Within PBE0-D3(BJ)//ωB97X-D3(BJ), the gas-phase dissociation AlBr3(py) → AlBr3 + pyridine (py: pyridine) (remark: not checked against measurements) is found to have a bond strength (BDE, 0 K) of 1.73 eV. the gas-phase dissociation Co(tmeda) → Co + tmeda (tmeda: tetramethylethylenediamine) was studied in PBE0-D3(BJ)//ωB97X-D3(BJ) (remark: not checked against measurements; a ground state's spin is unsure), where its bond strength (BDE, 0 K) equals 0.97 eV. Within ωB97M-V//ωB97X-D3(BJ), the gas-phase dissociation BBr3(OMe2) → BBr3 + Me2O (remark: not checked against measurements) is found to have a bond strength (BDE, 0 K) of 0.60 eV. the gas-phase dissociation Cr(acac) → Cr + acac (acac: acetylacetonato) was studied in B2GP-PLYP-D3(BJ)//ωB97X-D3(BJ) (remark: not checked against measurements), where its bond strength (BDE, 0 K) equals 3.62 eV. the gas-phase dissociation TeEtF → TeF + C2H5 was studied in B2GP-PLYP-D3(BJ)//ωB97X-D3(BJ) (remark: not checked against measurements), where its bond strength (BDE, 0 K) equals 2.19 eV. the gas-phase dissociation In(OiPr)2 → In(OiPr) + OiPr was studied in ωB97M-V//ωB97X-D3(BJ) (remark: not checked against measurements), where its bond strength (BDE, 0 K) equals 1.23 eV. Within B2GP-PLYP-D3(BJ)//ωB97X-D3(BJ), the gas-phase dissociation SnCl4(NCMe) → SnCl3(NCMe) + Cl (NCMe: acetonitrile) (remark: not checked against measurements) is found to have a bond strength (BDE, 0 K) of 3.41 eV. Within r2SCAN-D4//ωB97X-D3(BJ), gas-phase AlBrI fragmenting into AlI and atomic bromine (remark: not checked against measurements) is found to have a bond strength (BDE, 0 K) of 2.77 eV.